Computed values

According to r2SCAN-D4//ωB97X-D3(BJ), the gas-phase dissociative electron attachment e⁻ + GaCl(NEt2) → GaCl⁻ + NEt2 (remark: not checked against measurements) has a thermodynamic threshold energy at 0 K of 0.51 eV.

At the r2SCAN level, an O atom (bonded to 1 In, 1 Ga and 2 Zn; to 1 Ga and 2 Zn without the defect; 2.80 Å from the defect) at interstitial H (charge -1; as a hydroxyl; nearest metals Zn at 2.4 Å, In at 2.5 Å, Zn at 2.7 Å, Zn at 2.7 Å and In at 2.9 Å) in amorphous In-Ga-Zn-O (In:Ga:Zn = 2:1:2) (remark: not checked against measurements; a learned potential made the glass; metals trap two of the electrons, and in HSE06 such forms are almost never as stable as charge +1; includes a lasting rearrangement of the glass; without the cell's charged background, about 0.2 eV higher per unit of positive charge; with the core hole its sign may differ) shows an initial-state ΔBE(O 1s) vs. the O mean in the defect-free film of 0.26 eV and an O 1s binding energy shift without final-state effects, relative to the same atom in the absence of the defect of 0.65 eV.

According to rev-vdW-DF2, a heterobilayer with PtSe₂ on top of polar CuInP₂Se₆ (√3×√3-on-1×1 heterostructure, rotation angle θ = 30°, misfit strain in the polar layer, which is polarized toward the PtSe₂ on its Cu-containing side) (remark: not checked against measurements) has an energy of the valence band top measured from the vacuum level above of -5.823 eV and an energy of the conduction band bottom with the top-side vacuum level set to zero of -4.769 eV.

At the PBE0-D3(BJ)/SMD//B3LYP-D4 level, the reaction of OH⁻ with GeH(GeH₃)₂-H (a germanium cluster model) in water that breaks the Ge–H bond (4 additional explicit water molecules, 1 M etchant, direct pathway without adduct formation) (remark: this method missed its lab check; the change with temperature is unreliable; ωB97M-V's barriers for Ge and SiGe are far above those from measured etch rates) shows a log10 of the pseudo-first-order Eyring rate constant per bond in s⁻¹ at 80 °C and 1 mol/L etchant of -6.6.

According to B3LYP-D4/C-PCM, the second transition state in the aqueous cleavage of the Si-O bond of Si(OSiH3)(CH3)2-OSiH3 (a cluster model of a low-k organosilicate) by HF (3 further explicit waters, etchant at 1 mol/L, associative path; at this point: Si-O breaks and 2 H transfers) has an interatomic distance r(Si-O) for the bond to the departing group of 1.928 Å and an imaginary frequency (absolute value) of 461 1/cm.

According to r2SCAN, an H atom (neighbours Zn at 1.72 Å (which has 3 O), In at 1.91 Å (5 O); nearest O at 2.80 and 2.87 Å) at an O vacancy holding one H (charge -1; as H on metal; the missing O was bonded to 2 In and 2 Zn; nearest metals Zn at 1.9 Å, In at 2.0 Å, In at 2.5 Å, Zn at 2.8 Å and In at 3.5 Å) in melt-quenched amorphous InGaZnO₄ (quench rate 270 K/ps) (remark: such values missed their lab check, which had only other elements; a learned potential made the glass; metals trap two of the electrons, and in HSE06 such forms are almost never as stable as charge +1; includes a lasting rearrangement of the glass) has a quadrupolar coupling C_Q(²H) of 0.042 MHz and an EFG asymmetry parameter η of 0.73.

At the r2SCAN level, Cd on Al's site in wurtzite AlN (P63mc) (in its lowest form at each charge) (remark: not checked against measurements) shows a minimum principal component of the elastic dipole tensor for q = 0 (positive = expansive) of 9.3 eV, an intermediate principal elastic dipole component, charge 0 (sign convention: positive = expansive) of 15.0 eV and a maximum eigenvalue of the elastic dipole tensor Pij for q = 0 (positive = expansive) of 15.0 eV.

According to r2SCAN+rVV10, the reaction InCH3(g) + H* → InH(CH3)* (insertion in a surface bond) at a surface P atom on H-covered In₀.₅Ga₀.₅P(001), 2×2 reconstructed (dimers with one H each, 1.28 nm² simulation cell) (remark: one random arrangement of the alloy) has a R(In-P) in the transition-state geometry, new bond of 3.34 Å, a R(In-H) in the transition-state geometry, new bond of 1.88 Å, a d(P–H) at the TS (bond cleaved) of 1.80 Å and a minimum possible magnitude of the imaginary frequency at the saddle point of 336 1/cm.